* HgPd6Te2 (I4mm, tetragonal): anisotropic Eliashberg theory in r²SCAN anisotropic Eliashberg T_c (r2SCAN) 0.4 K
* Al2Ca3GeAs (Imm2, orthorhombic), (001) slab: r²SCAN specific surface energy 0.54 J/m²
* Ag5Cl7 (P-1): HSE06 with spin-orbit coupling bandgap calculated using HSE06 with SOC 0.00 eV
* LaBa4O5 (I4, tetragonal): r²SCAN r2SCAN resistivity of a square wire of width 8 nm at 300 K, including any spin-orbit correction 73.2 uOhm cm, Drude relaxation time at 300 K (r2SCAN, with any spin-orbit correction) 12.5 fs, resistivity due to phonon scattering at 77 K, calculated with Ziman's formula 6.20 uOhm cm, ħω_p (r2SCAN, incl. any SOC correction) 2.82 eV, relative increase in electron-phonon resistivity with temperature at 300 K in r²SCAN (spin-orbit correction included, if any) 0.384 % per K, ρ_max/ρ_min over directions (r2SCAN, SOC-corrected where applicable) 1.23
* RhNi3Si4 (Pmn21, orthorhombic): r²SCAN incompressibility 189 GPa
* CsLi2P (Pmmn): BSE on r²SCAN phosphorus K-edge XANES linear dichroic signal 0.19 Mb, energy of the first P K-edge peak below the conduction band minimum (BSE) -2.9 eV
* YCrB2O6 (R-3, rhombohedral): r²SCAN+U incompressibility 177 GPa
* Sn2Ni2NbY (R3m, rhombohedral): r²SCAN crystallographic density D_x 7.63 g cm⁻³, energy relative to the most stable decomposition products -64 meV/atom, atomisation energy per atom 4.96 eV per atom
* HfNi2Al5 (I4/mmm): the bands' velocities (r²SCAN, with PBEsol's spin-orbit correction) r2SCAN plasma frequency 4.27 eV
* Rb2KScF6 (I4/m): r²SCAN heat of formation -3.58 eV per atom
* Ga3CuLi4 (R3m, rhombohedral), spin-orbit: if heavy: r²SCAN with the coupling to phonons Sommerfeld coefficient γ (r2SCAN, SOC-corrected where applicable) 5.88 mJ/(mol K²)
* CrTlTeO6 (P-31c, trigonal): r²SCAN+U heat of formation -1.48 eV per atom
* strontium pyrotantalate (Cmcm, orthorhombic): r²SCAN (remark: without LO-TO splitting) maximum zone-center phonon frequency (no LO-TO splitting) 877 cm⁻¹
* Mo2Ba3O7 (I4/mmm, tetragonal): PBE0 maximum local magnetic moment 0.96 μB, saturation magnetic polarisation J_s 0.00 T
* MnAsO4 (P21/c): Boltzmann equation in r²SCAN+U relative contribution of phonon coherences to the lattice thermal conductivity at 300 K (BTE, r2SCAN+U) 15.38 %, average frequency-normalised phonon broadening at 300 K from r2SCAN+U Boltzmann transport calculations 2.67 %
* CuZr2Si2 (C2/m, monoclinic), (001) slab: r²SCAN WF 4.70 eV
* Zn3BeS4 (I-42m), temperature: 300: Boltzmann equation in r²SCAN r2SCAN direction-averaged lattice thermal conductivity κ_L at 300 K 18.89 W m-1 K-1, lowest principal lattice thermal conductivity at 300 K from the phonon Boltzmann equation with r2SCAN force constants 18.49 W m-1 K-1, highest-to-lowest directional ratio of lattice thermal conductivity κ_l at 300 K obtained by solving the BTE with r2SCAN force constants 1.06, average relative linewidth ⟨Γ/ω⟩ at 300 K from the r2SCAN phonon Boltzmann equation 0.74 %, off-diagonal share of the lattice thermal conductivity at 300 K from r2SCAN Boltzmann transport 0.55 %
* RhNiScSi3 (I4/mmm, tetragonal): r²SCAN phonon-limited resistivity at 300 K along the most conductive direction (r2SCAN) 32.34 uOhm cm
* HgAg2GeSe3S (Cm, monoclinic): r²SCAN+rVV10 net magnetization 0.00 Bohr magnetons per atom
* LiNb13O33 (C2/m): r²SCANh (remark: without LO-TO splitting) maximum zone-center phonon frequency (no LO-TO splitting) 1033 cm⁻¹
* RuMnAs (P-62m, hexagonal): r²SCAN heat of formation -0.39 eV per atom
* Ti5Fe7O18 (P1, triclinic): HSE06, on the structure from r²SCAN+U+rVV10 electronic contribution to the dielectric constant 5.79
* MnCd3Te4 (Pmm2, orthorhombic): HSE06 calculated minimum direct band gap 1.91 eV, calculated SOC-corrected band gap 1.70 eV, crystallographic density D_x 5.41 g cm⁻³, energy relative to the most stable decomposition products 2 meV/atom
* Nb2BaNaO6 (P4/mmm, tetragonal): r²SCAN λ⟨ω²⟩ (r2SCAN, with any SOC correction) 492 meV², ω_log (r2SCAN, with any SOC correction) 36.5 meV, superconducting thermodynamic critical field B_c at T = 0 K 0 mT